Sc2GeSe [R-3m], (10-10) surface, 4.4 Å film | BEEF-vdW | density of states within about 0.2 eV of the Fermi energy: 0.662 states/eV per atom
monoclinic ordered W$_{0.25}$Mo$_{0.75}$Se$_{1.25}$Te$_{0.75}$ [Pm], Va$_{Mo}$[0] (site 2 of 3), 24-atom supercell, elemental reference states | SCAN (remark: doubtful: it includes the strain energy of another functional's geometry) | energy of formation: 3.8 eV